First-principles data

[HSE12s] barium gold phosphide BaAuP in I-4m2, #119: density of states within about 0.4 eV of the Fermi energy = 0.180 states/eV per atom
[DFT (r2SCAN)] Sc4SbAsS2 in R-3m, #166, superlattice period 1 + 1: density of states within about 0.4 eV of the Fermi energy = 0.418 states/eV per atom
[DFT (LDA)] yttrium lutetium bismuth oxide YLuBiO2 in Cmmm, #65, superlattice period 1 + 1: density of states within about 0.4 eV of the Fermi energy = 0.114 states/eV per atom
[DFT (PBEsol)] intermetallic FeRuNi2Au4 in P4mm, #99, superlattice period 2 + 2: density of states within about 0.4 eV of the Fermi energy = 0.928 states/eV per atom, spin polarization near EF = -25.29 %, largest local magnetic moment (spin contribution) = 2.766 μB
[DFT (PBEsol)] intermetallic Ta2WTi in P4/mmm, #123: density of states within about 0.4 eV of the Fermi energy = 1.331 states/eV per atom, VRH shear modulus G = 46.17 GPa, polycrystalline Young's modulus (Hill) = 128.3 GPa, elastic stiffness coefficient c11 = 280.1 GPa, elastic stiffness coefficient c12 = 165.1 GPa, elastic stiffness coefficient c13 = 152.7 GPa
[v2-sregTM] MnFeB in P4/mbm, 1 + 1 superlattice: density of states within about 0.4 eV of the Fermi energy = 0.876 states/eV per atom, spin polarization near EF = 5.93 %, largest local magnetic moment (spin contribution) = 1.471 μB
[WC] intermetallic Ni2In3 in P-3m1, #164: density of states within about 0.4 eV of the Fermi energy = 0.349 states/eV per atom
[DFT (PBEsol)] anti-CdI2-type Ti2O: density of states within about 0.4 eV of the Fermi energy = 0.429 states/eV per atom
[DFT (PBEsol)] IrRuO4 in P21/c, 1 + 1 superlattice: density of states within about 0.4 eV of the Fermi energy = 0.558 states/eV per atom
[DFT (PBEsol)] BaPdAgBiSb in Pma2, #28, superlattice period 2 + 2: density of states within about 0.4 eV of the Fermi energy = 0.391 states/eV per atom
[LAK] potassium iron ruthenium oxide K2FeRuO6 in Fm-3m, #225, superlattice period 1 + 1 (remark: doubtful): density of states within about 0.4 eV of the Fermi energy = 0.311 states/eV per atom, spin polarization near EF = -67.11 %, largest local magnetic moment (spin contribution) = 4.069 μB
[DFT (LDA)] VNiSi in P63/mmc: density of states within about 0.4 eV of the Fermi energy = 0.992 states/eV per atom
[WC] Zr6Ga2CN in C2/m, #12, superlattice period 1 + 1: density of states within about 0.4 eV of the Fermi energy = 0.649 states/eV per atom
[DFT (PBEsol)] ordered Ta0.5Nb0.5Pd in Pmma, #51, superlattice period 1 + 1: density of states within about 0.4 eV of the Fermi energy = 0.713 states/eV per atom, VRH shear modulus G = 52.81 GPa, polycrystalline Young's modulus (Hill) = 146.6 GPa, Poisson's ratio (Voigt–Reuss–Hill average) = 0.388, longitudinal sound speed in the polycrystalline material = 4.796 km/s, aggregate shear-wave velocity VS = 2.055 km/s
[TASK] Cu2AuGaSe2S2 in Fmm2, 1 + 1 superlattice: density of states within about 0.4 eV of the Fermi energy = 0.564 states/eV per atom
[LDA (VWN)] intermetallic NbNiPt in Pmmn, #59, superlattice period 2 + 2: density of states within about 0.4 eV of the Fermi energy = 0.698 states/eV per atom
[DFT (LDA)] Hf2Al in Cmcm: density of states within about 0.4 eV of the Fermi energy = 0.836 states/eV per atom
[DFT (PBEsol)] calcium iridium platinum silicide CaIrPtSi2 in P4/nmm, #129: density of states within about 0.4 eV of the Fermi energy = 0.369 states/eV per atom
[DFT (r2SCAN)] intermetallic Hf2Rh3 in I4/mmm, #139: density of states within about 0.4 eV of the Fermi energy = 0.599 states/eV per atom
[AM05] TaPt3 in P-6m2: density of states within about 0.4 eV of the Fermi energy = 0.696 states/eV per atom
[hybrid DFT (HSE06)] hafnium titanium nitride Hf2TiN in Cmmm, #65: density of states within about 0.4 eV of the Fermi energy = 0.427 states/eV per atom
[rMS-RPBEl] intermetallic Sr2In2Sn3 in C2/m, #12: density of states within about 0.4 eV of the Fermi energy = 0.400 states/eV per atom
[DFT (PBEsol)] ordered CoVSe1.5S1.5 in P-1, #2, superlattice period 2 + 2: density of states within about 0.4 eV of the Fermi energy = 0.600 states/eV per atom
[vdW-DF3-opt2] Ti2ON in P-62m, #189, superlattice period 1 + 1: density of states within about 0.4 eV of the Fermi energy = 0.556 states/eV per atom
[TM] ordered Hf0.5Zr0.5B2 in P6/mmm, #191, superlattice period 2 + 2: density of states within about 0.4 eV of the Fermi energy = 0.096 states/eV per atom
[DFT (LDA)] PtPdSi in P4/nmm: density of states within about 0.4 eV of the Fermi energy = 0.227 states/eV per atom
[hybrid DFT (HSE06)] intermetallic AgAuAl2 in P-1, #2, superlattice period 2 + 2: density of states within about 0.4 eV of the Fermi energy = 0.185 states/eV per atom
[TM] BaSrAu3Al4As in Pmm2, 1 + 1 superlattice: density of states within about 0.4 eV of the Fermi energy = 0.475 states/eV per atom
[r2SCAN+rVV10+SOC] NbMoW6 in Pmmn, 2 + 2 superlattice: density of states within about 0.4 eV of the Fermi energy = 0.398 states/eV per atom
[rVV10] ZrTiSi4 in Amm2, 1 + 1 superlattice: density of states within about 0.4 eV of the Fermi energy = 0.292 states/eV per atom
[rSCAN] intermetallic AlAg in P-6m2, #187, superlattice period 1 + 1: density of states within about 0.4 eV of the Fermi energy = 0.235 states/eV per atom
[r2SCAN+rVV10] Sc2HfZrN4 in P4/mmm, 1 + 1 superlattice: density of states within about 0.4 eV of the Fermi energy = 0.212 states/eV per atom